[r2SCAN] ordered HfSSe0.5Te0.5 in Cm, #8: mean density of states in a window of roughly ±0.4 eV centred on EF = 0.153 states/eV per atom
[LDA] CoNi3Si8 in C2/m, #12: mean density of states in a window of roughly ±0.4 eV centred on EF = 0.196 states/eV per atom
[r²SCAN+rVV10] MoWN2 in P3m1, 2 + 2 superlattice: mean density of states in a window of roughly ±0.4 eV centred on EF = 0.338 states/eV per atom
[LDA] Sr2TiRuO6 in P4/mmm (remark: doubtful): mean density of states in a window of roughly ±0.4 eV centred on EF = 0.352 states/eV per atom, max. atomic spin moment ms = 0.000 μ_B